DFT results

compound; symmetry; system; theory; remark; ¹⁷O Fermi contact term [MHz]; anisotropic ¹⁷O hyperfine coupling constant b (A∥ = a + 2b) [MHz]; quadrupolar coupling constant χ of oxygen-17 [MHz]; EFG asymmetry parameter η; ∫(ρ↑ − ρ↓) dV over the atom's Voronoi cell [electrons]; site-projected net spin of s character (PAW sphere) [electrons]
HfO2; Pca2_1; Ti-for-Hf substitution, charge -2, spin 1, about C1 symmetry, nucleus: O with 3 Hf at 2.03 to 2.14 Å, 3.55 Å from the atom with the most spin; HSE06 hybrid DFT; the electron may be partly the host's own; -2.55; -0.60; 1.59; 0.49; 0.012; 0.001